{"formula": "Ti4Ru5Sn", "sg": "P4/mmm", "case": "(110) surface, 4.3 Å film", "xc": "r2SCAN", "surface energy [J m-2]": 2.2}
{"formula": "RuBiAs(010) surface", "sg": "P2_1/c, monoclinic", "case": "film thickness 9.7 Å", "xc": "HSE06", "vacuum work function [eV]": 4.5}
{"formula": "Hf7TaC6N2", "sg": "Cm, monoclinic", "case": "neutral tantalum antisite on the hafnium site (site 6 of 7), 48-atom supercell", "xc": "GAM", "near-Fermi-level density of states (DOS, window half-width ≈ 0.4 eV) [states/eV per atom]": 0.222}
{"formula": "BeTlBr3", "sg": "C2/m", "case": "(001) surface, 21.7 Å film", "xc": "PBEsol", "VBM depth below vacuum [eV]": 6.5}
{"formula": "Ga6N5As", "sg": "Cm, monoclinic", "case": "neutral nitrogen vacancy (site 3 of 5), 24-atom simulation cell, with respect to the elemental phases", "xc": "r2SCAN", "formation energy E_f [eV]": 3.2}
{"formula": "Hf2TiPd2Ni2As4", "sg": "Pm, monoclinic", "xc": "PET-OMat-S (machine-learned potential)", "Debye temperature from elastic wave velocities [K]": 317.0}
{"formula": "PdAuNiSn2", "sg": "P3m1", "case": "Bi substituting for Sn (next to 3 Ni and 3 Pd), 1 in 12", "xc": "r2SCAN", "near-Fermi-level density of states (DOS, window half-width ≈ 0.4 eV) [states/eV per atom]": 0.357}
{"formula": "Ga3AlP2Sb2", "sg": "P3m1, trigonal", "case": "neutral antimony vacancy (next to 3 Al and 1 Ga), 32-atom simulation cell, with respect to the elemental phases", "xc": "LDA", "remark": "doubtful: it includes the strain energy of another functional's geometry", "formation energy E_f [eV]": 2.9}
{"formula": "Pt2AuTe3(0001) surface", "sg": "P-3m1, trigonal", "case": "film thickness 15.3 Å", "xc": "PBEsol", "theoretical energy gap [eV]": 0.0}
{"formula": "Ru3Co2", "sg": "P-3m1", "case": "(10-10) surface, 4.6 Å film", "xc": "r2SCAN", "remark": "doubtful", "vacuum work function [eV]": 4.8}
{"formula": "BaZnAlSi2", "sg": "I-4m2, tetragonal", "case": "neutral barium vacancy, 25-atom simulation cell, with respect to the elemental phases", "xc": "AM05", "remark": "doubtful: it includes the strain energy of another functional's geometry", "formation energy E_f [eV]": 2.5}
{"formula": "BaHfWN4", "sg": "P2_1/m, monoclinic", "case": "substitutional selenium on the nitrogen site (site 1 of 3), site fraction 1/16", "xc": "TASK", "total magnetic moment per cell [μB]": 0.998, "maximum site-projected spin moment [μB]": 0.514}
{"formula": "Cs2MoOF5", "sg": "I4mm, tetragonal", "xc": "PET-OMat-S (machine-learned potential)", "bulk modulus K [GPa]": 12}
{"formula": "FeCo4Ni8(100) surface", "sg": "C2/m, monoclinic", "case": "film thickness 3.9 Å", "xc": "PBEsol", "net spin moment [μ_B/atom]": 1.2}
{"formula": "ordered Hg0.5Zn0.5S", "case": "(110) slab, ≈8-Å-thick layer, indices in the ordered crystal's lattice basis", "xc": "vdW-DF2", "VBM depth below vacuum [eV]": 6.2}
{"formula": "Ta2RuSi2", "sg": "C2/m, monoclinic", "xc": "r2SCAN", "near-Fermi-level density of states (DOS, window half-width ≈ 0.2 eV) [states/eV per atom]": 0.398}
{"formula": "Y2Sc2GeBiTe2", "sg": "P2/m, monoclinic", "xc": "HSE06", "bulk modulus K [GPa]": 64}
{"formula": "Li2HgHF6", "sg": "C2/m, monoclinic", "case": "neutral lithium vacancy, 30-atom simulation cell, with respect to the elemental phases", "xc": "HSE06", "remark": "doubtful: it includes the strain energy of another functional's geometry", "formation energy E_f [eV]": 6.5}
{"formula": "Sn2Si7C", "sg": "R3m, rhombohedral", "case": "neutral tin vacancy (next to 3 C and 1 Si), 40-atom supercell", "xc": "r²SCAN+rVV10+SOC", "near-Fermi-level density of states (DOS, window half-width ≈ 0.4 eV) [states/eV per atom]": 0.163}
{"formula": "YAl3O6", "case": "(100) slab, ~10 Å thick, indexed on the ordered crystal's axes, outermost Al replaced by In", "xc": "PBEsol", "distance from a substituent to the closest unsubstituted atom of the slab [Å]": 1.927}
{"formula": "Ru2CuAl3", "sg": "P4/mmm, tetragonal", "case": "neutral oxygen interstitial, 24-atom supercell", "xc": "HSEsol", "remark": "doubtful", "near-Fermi-level density of states (DOS, window half-width ≈ 0.4 eV) [states/eV per atom]": 0.192}
{"formula": "Sr2PbC3O9", "sg": "C2", "xc": "MACE-MPA-0 (machine-learned potential)", "remark": "doubtful: the cell and its end members may not have kept one structure", "mixing enthalpy with respect to R32 PbCO3 and R32 SrCO3 [meV atom⁻¹]": 0.279}
{"formula": "Ca2ScAgTe4", "sg": "P2/m, monoclinic", "xc": "PET-OMAD-S (machine-learned potential)", "Voigt–Reuss–Hill shear modulus [GPa]": 24.02, "Hill-averaged Young's modulus [GPa]": 61.95, "isotropic Poisson ratio (VRH)": 0.290, "longitudinal sound speed in the polycrystalline material [km s⁻¹]": 3.850, "S-wave velocity of the polycrystalline material [km s⁻¹]": 2.095, "Debye temperature from elastic wave velocities [K]": 228.6}
{"formula": "Cu3Au-type Sc3In", "case": "substitutional tin on the indium site, site fraction 1/8", "xc": "PBEsol", "near-Fermi-level density of states (DOS, window half-width ≈ 0.4 eV) [states/eV per atom]": 1.435}
{"formula": "Fe3PtPd3Ni5", "sg": "Pm", "case": "neutral Pt-on-Fe antisite (next to 6 Ni, 4 Pd and 2 Pt), 24-atom cell", "xc": "r2SCAN", "near-Fermi-level density of states (DOS, window half-width ≈ 0.4 eV) [states/eV per atom]": 0.711, "spin polarization ratio near the Fermi energy [%]": -57.42, "total magnetic moment per cell [μB]": 26.54, "maximum site-projected spin moment [μB]": 3.389}
{"formula": "Be2HgZnSe4", "sg": "Cm", "case": "(010) surface, 3.9 Å film", "xc": "PBEsol+D3(BJ)", "theoretical minimum direct energy gap [eV]": 2.697}
{"formula": "MgHg2ZnTe4(11-20) surface", "sg": "R3m, rhombohedral", "case": "film thickness 9.0 Å", "xc": "HSE06", "theoretical energy gap [eV]": 1.9}
{"formula": "Zr2TaSe4STe", "sg": "Cm, monoclinic", "xc": "HSE06+D3(BJ)", "V/N [A^3/atom]": 23}
{"formula": "Ta3W3Mo", "sg": "R3m, rhombohedral", "case": "substitutional rhenium on the molybdenum site, site fraction 1/4", "xc": "PBEsol", "near-Fermi-level density of states (DOS, window half-width ≈ 0.4 eV) [states/eV per atom]": 0.546}
{"formula": "rutile GeO2(100) surface", "sg": "P4_2/mnm, tetragonal", "case": "film thickness 11.1 Å", "expt.": "bulk GeO2 (rutile, P42/mnm): optical gap 5.35 eV (direct-allowed transition)", "xc": "HSE06@PBE", "theoretical minimum direct energy gap [eV]": 3.911}
{"formula": "BaRuP(100) surface", "sg": "P4/nmm, tetragonal", "case": "film thickness 6.0 Å", "xc": "PBEsol", "surface energy [J m-2]": 1.1}
{"formula": "Sc2FeAu", "sg": "P4/mmm, tetragonal", "case": "neutral gold antisite on the iron site, 32-atom supercell", "xc": "PBEsol", "near-Fermi-level density of states (DOS, window half-width ≈ 0.4 eV) [states/eV per atom]": 0.627}